First-principles data

compound, system, method, remark, defect-induced initial-state Si 2p CLS of a single atom at 0.0 Å from the centre of the defect [eV], mean initial-state Si 2p core-electron binding energy shift (ΔCEBE) induced by the defect on 2 atoms lying 2.3 Å from its centre [eV], defect-induced initial-state Si 2p CLS of a single atom at 2.4 Å from the centre of the defect [eV], defect-induced initial-state O 1s CLS of a single atom at 3.3 Å from the centre of the defect [eV], mean initial-state O 1s core-electron binding energy shift (ΔCEBE) induced by the defect on 2 atoms lying 3.4 Å from its centre [eV], defect-induced initial-state Si 2p CLS of a single atom at 3.5 Å from the centre of the defect [eV]
SiO2 film on the Si(001) substrate, "Si dangling bond (backed by three Si, a model of the Pb1 centre) (charge 0; spin moment 1 μB; 0.7 Å into the Si from the interface; nearest its centre are Si at 0.0 Å, Si at 2.3 Å and Si at 2.3 Å) in a stack", PBEsol on HSE06 geometries, atoms' shifts narrowly missed their lab check; one small model of the interface, 0.20, 0.06, 0.01, 0.02, 0.00, 0.03